cubic CaO [Fm3̄m, No. 225] by dielectric-dependent hybrid r²SCAN -> calculated band gap 6.74 eV; vs measured: CaO (rocksalt, Fm-3m): band gap = 6.9 eV
ScN [Fm-3m] by DFT-HSE06 -> calculated band gap 0.92 eV; vs measured: band gap = 0.9 eV
SiC [P63mc (4H)] by DFT-HSE06 -> calculated band gap 3.14 eV
cubic C [Fd3̄m, No. 227] by DFT-HSE06 -> calculated band gap 5.30 eV; vs measured: band gap = 5.47 eV (diamond, undoped)
AlP [F-43m] by r²SCAN+rVV10 -> calculated band gap 1.86 eV; vs measured: band gap = 2.52 eV
Al2O3 [R-3c] by dielectric-dependent hybrid r²SCAN -> calculated band gap 10.28 eV; vs measured: band gap = 8.8 eV (α, direct)